With hybrid DFT (HSE06), we obtain for Nb3Ta2Mo2 [R-3m] a volume per atom of 17.1 Å^3/atom.

With hybrid DFT (HSE06), we obtain for ordered ScHf0.5Zr0.5N2 [P4/mmm] (m/n superlattice, m = 1, n = 1) a calculated energy gap of 0.00 eV.

Calculations on Ta4VW [Pmmm] (m/n superlattice, m = 1, n = 1) with PBEsol+DMFT yield a maximum dynamically screened moment of a d shell in the paramagnetic state of 0.551 μB, a largest instantaneous d-electron local moment of 1.931 μB and a QP mass enhancement of 1.164.

Calculations on ZrMnCoSn [F-43m] with PET-OMat-S (machine-learned potential) yield a volume per atom of 15.4 Å^3/atom.

Calculations on Fe4MnCoPt2 [P-6m2] (m/n superlattice, m = 1, n = 1) with PET-OMat-S (machine-learned potential) yield a VRH shear modulus G of 57.40 GPa, a modulus of elasticity (Hill average) of 158.1 GPa, a C11 of 309.4 GPa, a C12 of 187.2 GPa, a C13 of 141.6 GPa and a C33 of 369.2 GPa.

With DFT (PBEsol), we obtain for CsKAgF5 [Pmmm] (m/n superlattice, m = 3, n = 3) a formation energy from the elements of -1.97 eV atom⁻¹.

With MS0, we obtain for a sheet of Po2Bi2S (two layers, turned 180°, Po over Po) a calculated energy gap of 0.40 eV.

With DFT (PBEsol), we obtain for EuLiTeF [P4/nmm] (remark: doubtful) a harmonic average of the effective mass of holes over crystal directions of 7.198 m₀.